DFT results

ωB97M-V/SMD//B3LYP-D4 with no outer waters run on Al(SO4)2(H2O)4⁻ (aq), octahedral, singlet, ligand bound by 2 sulfuryl O; ligand, in any protonation state: sulfate finished: Wiberg bond order from Al to the ligand's sulfuryl O = 0.46, Al–O(water) Wiberg bond order = 0.36